NiAgIn2 (space group Imm2), (010) surface, 10.8 Å film | r²SCAN | work function: 4.2 eV
tetragonal ordered Cd$_{0.8}$Zn$_{0.2}$S$_{0.8}$Te$_{0.2}$ (space group No. 119) | PBEsol | hole mass (harmonic mean over directions): 0.520 m_e | shear modulus (Hill average): 17.93 GPa | Young's modulus (Hill average): 48.86 GPa | elastic constant C11: 91.03 GPa | elastic constant C12: 35.27 GPa
trigonal Ta$_3$Cu$_2$Al$_3$ (11$\bar{2}$0) surface (space group No. 156), 10.9 Å thick film | HSE06 (remark: doubtful: it includes the strain energy of another functional's geometry) | surface energy: 1.8 J/m²
hexagonal Zr$_2$V$_3$Pt (10$\bar{1}$0) surface (space group No. 194), 4.4 Å thick film | r²SCAN | mean distance to the nearest neighbour: 2.462 Å | distance between the film's outermost nuclei: 2.800 Å | shortest distance between two atoms: 2.241 Å
PtNb2S6 (space group C2/m), sheet, 1 layer | r²SCAN+rVV10 | density of states within about 0.2 eV of the Fermi level: 0.134 states/eV per atom
Ni2AuIn2 (space group P4/mbm), (100) surface, 6.9 Å film | PET-OMat-S (machine-learned potential) | surface energy: 1.3 J/m²
monoclinic ordered InSbSe$_{0.75}$S$_{0.25}$ (space group No. 8) | HSE06+D3 | density: 5.052 g/cm³ | mean distance to the nearest neighbour: 2.659 Å | lattice constant a: 13.54 Å | lattice constant b: 8.088 Å | lattice constant c: 8.557 Å | β of the conventional cell: 121.5 °
hexagonal Hf$_2$S (space group No. 194) | r²SCAN | density of states within about 0.4 eV of the Fermi level: 0.423 states/eV per atom
vacancy-ordered double perovskite Cs$_2$TeI$_6$, selenium-for-iodine substitution (Se$_\text{I}$), 1/24 substitution | HSE06 | calculated widest gap near the Fermi level: 1.868 eV | calculated gap between filled and empty levels: 0.000 eV [experiment: undoped Cs2TeI6 (Fm-3m): optical gap = 1.59 eV (approximate, UV-visible diffuse reflectance)]
triclinic As$_5$Te$_7$I (space group No. 1), silicon-for-arsenic substitution (Si$_\text{As}$) (site 1 of 5), 1/10 substitution | HSE06+D3(BJ) | calculated widest gap near the Fermi level: 0.226 eV | calculated gap between filled and empty levels: 0.000 eV
La2Pt3AuSi4 (space group P-4m2), neutral Pt-on-Si antisite (site 1 of 3), 30-atom cell, from the pure elements | vdW-DF3-opt1 (remark: doubtful: it includes the strain energy of another functional's geometry) | formation energy: 1.3 eV
tetragonal AuAl (0 0 1) surface (space group No. 129), 15.8 Å thick film | LDA (remark: doubtful: it includes the strain energy of another functional's geometry) | surface energy: 1.1 J/m²